tetragonal Ru2RhAl3 [P4/mmm, No. 123], (110)-oriented surface, slab thickness = 4.2 Å by r2SCAN -> density of states within about 0.2 eV of the Fermi level 0.917 states/eV per atom
orthorhombic ordered CdS0.6Se0.4 [Immm, No. 71] by LDA -> density of states within about 0.2 eV of the Fermi level 0.261 states/eV per atom
orthorhombic YCoGe2 [Cmcm, No. 63] by SOGGA -> density of states within about 0.2 eV of the Fermi level 0.490 states/eV per atom
tetragonal FePt2Ni [I-4m2, No. 119] by HSE06 -> density of states within about 0.2 eV of the Fermi level 0.362 states/eV per atom, spin polarisation near the Fermi level -34.94 %, largest spin moment on one atom 3.665 μB
orthorhombic AuAg4Sn [Amm2, No. 38], (010)-oriented surface, slab thickness = 9.2 Å by AM05 -> density of states within about 0.2 eV of the Fermi level 0.314 states/eV per atom
Sc4AgZn [P4/mmm], (101) surface, 9.4 Å film by WC -> density of states within about 0.2 eV of the Fermi level 1.584 states/eV per atom
tetragonal MgIrGe [P4/nmm, No. 129], (100)-oriented surface, slab thickness = 8.2 Å by HSE12 -> density of states within about 0.2 eV of the Fermi level 0.244 states/eV per atom
orthorhombic WIrO4 [Cmmm, No. 65], (010)-oriented surface, slab thickness = 13.4 Å by r2SCAN -> density of states within about 0.2 eV of the Fermi level 0.264 states/eV per atom
Sc2RuIr, (110) film, about 9 Å thick by PBEsol -> density of states within about 0.2 eV of the Fermi level 0.860 states/eV per atom
NiSe [P-3m1], sheet, 2 layers by r2SCAN+rVV10 -> density of states within about 0.2 eV of the Fermi level 0.820 states/eV per atom
Sc2RuCo [Fm-3m], (110) surface, 4.4 Å film by PBEsol+SOC -> density of states within about 0.2 eV of the Fermi level 1.506 states/eV per atom, largest spin moment on one atom 0.784 μB, largest orbital moment on one atom, in size 0.112 μB
Sc2CoGa [Fm-3m] by PBEsol (remark: not the ground state) -> density of states within about 0.2 eV of the Fermi level 0.629 states/eV per atom, mean Fermi velocity 4.183 10⁵ m/s, spin polarisation near the Fermi level -2.10 %, shear modulus (Hill average) 44.27 GPa, Young's modulus (Hill average) 116.5 GPa, elastic constant C11 151.4 GPa
orthorhombic Fe4Co [Fmmm, No. 69], (010)-oriented surface, slab thickness = 7.9 Å by r2SCAN -> density of states within about 0.2 eV of the Fermi level 0.731 states/eV per atom, spin polarisation near the Fermi level -61.87 %, largest spin moment on one atom 3.027 μB
Sn5Se5S [C2/m], (100) surface, 18.3 Å film by r2SCAN -> density of states within about 0.2 eV of the Fermi level 0.370 states/eV per atom
tetragonal SrScAs [P4/nmm, No. 129], (101)-oriented surface, slab thickness = 11.6 Å by LDA -> density of states within about 0.2 eV of the Fermi level 0.992 states/eV per atom
tetragonal TaRh2Al [P4/mmm, No. 123], (110)-oriented surface, slab thickness = 4.1 Å by PBEsol -> density of states within about 0.2 eV of the Fermi level 0.768 states/eV per atom
orthorhombic NbPt2 [Immm, No. 71], (100)-oriented surface, slab thickness = 5.6 Å by r2SCAN+SOC -> density of states within about 0.2 eV of the Fermi level 0.993 states/eV per atom
orthorhombic Mg2InBi [Pmmn, No. 59], (100)-oriented surface, slab thickness = 8.0 Å by rev-vdW-DF2 (remark: doubtful) -> density of states within about 0.2 eV of the Fermi level 0.416 states/eV per atom
W2IrRh, (110) slab, about 8 Å thick, with copper in place of the outermost rhodium by TM -> density of states within about 0.2 eV of the Fermi level 0.826 states/eV per atom
orthorhombic RhPd5 [Cmmm, No. 65], (010)-oriented surface, slab thickness = 11.6 Å by WC -> density of states within about 0.2 eV of the Fermi level 2.085 states/eV per atom
tetragonal AgSn5Sb4 [I4/mmm, No. 139] by HSE06 -> density of states within about 0.2 eV of the Fermi level 0.462 states/eV per atom
monoclinic Sn3Se4 [C2/m, No. 12] by HSE06 -> density of states within about 0.2 eV of the Fermi level 0.337 states/eV per atom
hexagonal Ti4BiN2S [P-6m2, No. 187], (11-20)-oriented surface, slab thickness = 4.8 Å by r2SCAN -> density of states within about 0.2 eV of the Fermi level 0.657 states/eV per atom
monoclinic VSn4Se10 [C2/m, No. 12], two-dimensional structure, thickness 1 layer by WC -> density of states within about 0.2 eV of the Fermi level 0.328 states/eV per atom, spin polarisation near the Fermi level 54.39 %, largest spin moment on one atom 1.045 μB